Computed values

TASK gives an N vacancy with added 2 H near the interface of Si3N4 on Si(001) (0.3 Å into the amorphous Si3N4 from interface 1) (remark: one site in one model; one charge is only metastable; the glass itself may hold the carrier; the passivant doesn't stay bonded at the defect; the same calculation in HSE06 missed its lab check) a (+3/+2) charge transition level above the Si VBM of -0.26 eV and a (+3/+1) charge transition level above the Si VBM of -0.99 eV.
r2SCAN meta-GGA gives an O atom (bonded to 1 In and 2 Zn; 3.97 Å from the defect) at interstitial H (charge +1; as a hydroxyl; nearest metals In at 2.6 Å, In at 2.6 Å, In at 2.7 Å, Zn at 2.8 Å and Zn at 2.9 Å) in a-In-Zn-O (cation ratio In:Zn = 2:1) (remark: such values missed their lab check; a learned potential made the glass) a ¹⁷O QCC (C_Q) of 5.10 MHz and an EFG asymmetry parameter η of 0.32.
rev-vdW-DF2 gives Al(CH3)2Cl adsorbed on Al-terminated RuAl(100) precovered with 2.5 Me-amd per nm² (1.61 nm² cell, Me-amd: N,N'-dimethylacetamidinate) a q_Bader(ads) of -0.42 e, a ΔΦ (after minus before adsorption) of 0.33 eV and a highest-frequency harmonic mode of the adsorbate of 3021 1/cm.
r2SCAN meta-GGA gives an In dangling bond (backed by two As and one O) near the interface of Al2O3 on In-terminated InAs(001) (0.7 Å into the InAs from interface 2, the lower cation-terminated (001) face of InAs against Al2O3, total charge 0, reaction: In-H → bare In + H in a nearby bond) (remark: one path at one site in one model; the bonds that change differ from those named; may include a change elsewhere in the stack; only H's modes are counted, with one too many at the saddle; not checked against measurements) a zero-point energy of the transition state minus that of the reactant state, with hydrogen of -0.023 eV, a forward-barrier shift from zero-point motion with deuterium of -0.016 eV, a zero-point shift of the backward barrier, protium of -0.033 eV, a zero-point shift of the backward barrier, ²H of -0.023 eV, a reaction ZPE change, products minus reactants, with ¹H of 0.010 eV and a zero-point energy correction to the reaction energy, with deuterium of 0.007 eV.
r2SCAN meta-GGA predicts that the F_i-F_i associate in cubic CaF2 (most stable configuration of each charge state) (remark: not checked against measurements) has a defect relaxation volume for q = 0 of 14.9 Å3.
PBEsol at r2SCAN's lattice gives the H_i-Ti_Hf associate in ferroelectric orthorhombic HfO2 (charge +1, C1 symmetry, local vibrational mode: the 3rd highest of 3, a bend or wag of H across its bond to O) a harmonic vibrational wavenumber of 869 1/cm.
DD-PBE0 on HSE06 geometries predicts that W_Hf in ordered Hf0.5Zr0.5O2 (space group Pc) (polar orthorhombic phase, Hf and Zr in alternate (001) planes, charge -2, spin 1, about C1 symmetry, nucleus: O with 1 Hf at 2.10 Å, 1 W at 2.10 Å and 2 Zr at 2.14 to 2.20 Å, 2.1 Å from the atom with the most spin) (remark: this charge is never the stable one) has an a_iso(¹⁷O) of 1.02 MHz, a uniaxial hyperfine constant b of the oxygen-17 nucleus (A∥ = a + 2b) of 2.28 MHz, an oxygen-17 quadrupole coupling constant (QCC) of -1.37 MHz and a spin density integrated over the atom's Voronoi cell of 0.050 electrons.
r2SCAN meta-GGA predicts that an O atom (bonded to 2 Hf at 1.96 to 1.98 Å with an angle of 107°; 2.3 Å from the defect's centre; 3.4 Å into the monoclinic HfO2(001) from the electrode's outer plane) at an O vacancy (2.1 Å into the monoclinic HfO2(001) from the electrode's outer plane) in a stack of monoclinic HfO2(001) sandwiched between TaC(001) electrodes (remark: one small model of the interface; the stack has a lower, rebuilt form; atoms move off their sites) has a ground-state net Bader charge on the oxygen atom of -1.28 e and an electron gain on the core-hole atom in bands within about 1 eV of the Fermi level of 0.00.
DD-PBE0 on HSE06 geometries predicts that the Hf_Al-Ca_Al associate in alpha-Al2O3 (charge +2, spin 1, about C1 symmetry, nucleus: Al with 6 O at 1.79 to 2.16 Å, 5.86 Å from the atom with the most spin) has a ²⁷Al quadrupolar coupling constant of -7.02 MHz and a spin density integrated over the atom's Voronoi cell of -0.008 electrons.
rev-vdW-DF2//r2SCAN+rVV10 predicts that the etch step (*Ge)SiH2F → *GeH + SiHF(g) (SiHF leaving) on Ge(111) surface with each topmost Ge atom bonded to one H atom (1.25 nm² supercell) (remark: r2SCAN+rVV10 missed its lab check on desorption) has a reaction energy for infinitely separated products of 2.40 eV.
ωB97X-D3(BJ) gives the gas-phase oxidative addition Rh(EtCp)(CO) + CH3CH2I → Rh(C2H5)(EtCp)I(CO) a first reactant's Hirshfeld charge on rhodium of 0.21 e, a length of the carbon–iodine bond that reacts in the second reactant of 2.13 angstrom, a Mayer bond order of the second reactant's reacting carbon–iodine bond of 1.03 and a C Hirshfeld charge (reaction site, second reactant) of -0.08 e.
rev-vdW-DF2 predicts that the band of the B-F stretch of F bonded to B and Mo (one mode per cell) at the reacting site before the step F* + BF2* → BF3 (earlier: BF3 dissociates at its bond to F) on pristine Mo(110) slab (1.1 nm² supercell) (remark: such values missed their lab check in r2SCAN+rVV10) has an ω_harm of 936 1/cm.
PBEsol ΔSCF on r2SCAN+rVV10 geometries predicts that an N atom (bonded to 2 C and Ta, and to Si of the surface; N-C 1.49 to 1.50 Å, N-Ta 2.18 Å, N-surface Si 2.00 Å) of intact adsorbed Ta(NMe2)5 on unpassivated silicon (100) in the p(2×2) tilted-dimer structure (areal coverage of 0.85 per square nanometer) (remark: not checked against measurements; partly dissociated, with a bond stretched by over 18%; at best metastable, as a reacted form is lower) has a ΔBE(N 1s) referenced to N with 2 C neighbors and one Ta neighbor in gaseous Ta(NMe2)5, 5-atom average of 2.39 eV.
rev-vdW-DF2//r2SCAN+rVV10 predicts that the etch step (*CH2)2(*O)SiF + HF(g) + NH3(g) → (*CH2)(*O)SiF2 + *CH3 + NH3(g) (HF breaking the Si-C back bond, with NH3 as the proton's relay; CH2 in place of two of the site's O neighbours) on hydroxylated (101) surface of α-cristobalite SiO2 with 4.9 single silanol groups nm⁻² (surface unit cell of 1.63 nm²) (remark: r2SCAN+rVV10 missed its lab check on barriers; a higher saddle may lie on the way; the saddle covers only a later part of the step; the saddle covers only part of the step) has an ETS − E_products(ads) of 1.50 eV.
r2SCAN on HSE06 geometries gives the P_In-Mg_In associate in InP (charge 0, spin 1/2, about C1 symmetry, nucleus: Mg with 4 P at 2.50 to 2.64 Å, part of the defect, 4.78 Å from the atom with the most spin) a ²⁵Mg quadrupolar coupling constant CQ of 4.88 MHz and a spin density integrated over the atom's Voronoi cell of 0.001 electrons.
PBEsol on r2SCAN geometries gives Be at an Ti site in a-Ti42Si8N50 (mean across local environments, one per site) (remark: not checked against measurements; a learned potential made the glass) an E_sub with μ_Be and μ_Ti set to the bulk elements of 1.56 eV.
RPBE//rev-vdW-DF2 predicts that the elementary step AlH3I* → AlH3* + I* on the Al/Cu-terminated η2-CuAl(001) surface, with cell axes ordered b < c < a has an ETS − EIS, with the adsorbed reactant as initial state of 0.65 eV.
HSE06 ΔSCF on r2SCAN geometries predicts that a Ga atom (neighbours O at 1.84, 1.86 and 1.88 Å; H at 1.59 Å; nearest metal Ga at 2.97 Å; 1.59 Å from the defect) at an O vacancy holding one H (charge +1; as H on metal; the missing O was bonded to 3 Ga; nearest metals Ga at 1.9 Å, Ga at 1.9 Å, Ga at 2.6 Å, In at 3.2 Å and Ga at 3.3 Å) in a-In-Ga-O (cation ratio In:Ga = 1:2) (remark: not checked against measurements; a learned potential made the glass; without the cell's charged background, about 0.2 eV higher per unit of positive charge) has a Ga 2p BE shift vs. mean Ga BE of the defect-free film of -0.13 eV.
HSE06 hybrid DFT gives a near-interfacial V_Si center in a Si4O5N2-on-Si(001) stack (0.6 Å deep in the Si from interface 2, site with 2 O and 2 Si bonds) (remark: one site in one model; a metastable level; a nearby site is lower; a lower state of another sort isn't counted; the defect moves or rebonds away from this site; includes a wider rearrangement of the stack; its rebonding leaves an atom further out short of a bond; this method missed its lab check; includes rebonding) an E − Ev of Si for the vertical -1 → 0 transition of 0.17 eV, a relaxation energy after the vertical transition from charge -1 to 0 of 0.93 eV and a ΔQ (0/-1) of 20.6 amu^½ Å.
r2SCAN meta-GGA predicts that an In atom (bonded to 5 O; 3.63 Å from the defect) at interstitial H (charge +1; as a hydroxyl; nearest metals Ga at 2.4 Å, In at 2.6 Å, Ga at 2.6 Å, In at 2.9 Å and In at 2.9 Å) in amorphous In-Ga-Zn oxide (In:Ga:Zn = 3:1:1) (remark: not checked against measurements; a learned potential made the glass; without the cell's charged background, about 0.2 eV higher per unit of positive charge; with the core hole its sign may differ) has a ΔEB(In 1s, initial state) with respect to the pristine-film In average of -0.24 eV and an In 1s binding energy shift without final-state effects, relative to the same atom in the absence of the defect of 0.07 eV.
HSE06 on r2SCAN geometries gives hexagonal ZnO (P63mc) with P substituting for 2.78% of the Zn atoms (1.2×10²¹ cm⁻³) (neutral dopants repeated periodically, r2SCAN lattice constants of the undoped host, site symmetry m (Cs), SOC neglected) (remark: not checked against measurements; another form is close in energy, and other methods may prefer it) a height of the Fermi level above the conduction band bottom for rigid-band doping of the pure crystal to the same free-electron density of 1.175 eV and a DOS(EF) of the pristine host under equivalent rigid-band electron doping of 1.9e+21 per eV per cm³.
HSE06 hybrid DFT predicts that the Si_B-C_N associate in c-BN (most stable configuration of each charge state) (remark: not checked against measurements) has a lowest principal elastic dipole moment at charge 0 (positive sign: defect expands the lattice) of 21.1 eV, a median of the three elastic dipole tensor eigenvalues for the defect with charge 0 (positive when the crystal tends to expand) of 21.1 eV and a largest eigenvalue of the defect force-dipole tensor at charge 0 (positive when the defect expands the lattice) of 21.7 eV.
PBE0-D3(BJ)/SMD//B3LYP-D4 with no outer waters and a literature proton hydration energy gives the aqueous [Cu(H3SiO4)2(H2O)4]/[Cu(H3SiO4)2]⁻ couple with release of 4 H2O (ligand, in any protonation state: silicate) (remark: the same calculation in ωB97M-V/SMD missed its lab check; the method's mean absolute error on like measurements is 0.38 V) a standard potential E° vs. SHE of 0.49 V.
r2SCAN+rVV10 gives Pca2₁ Hf0.5Zr0.5O2 (ε = -3% (biaxial), (011) film, Hf16Zr16O64 SQS supercell, uniform P reversal, oxygen moving across the cation planes via a Pbcm structure) a volume per cation site at the transition state of 31.93 Å3 and a calculated band gap Eg (at the transition state) of 4.4 eV.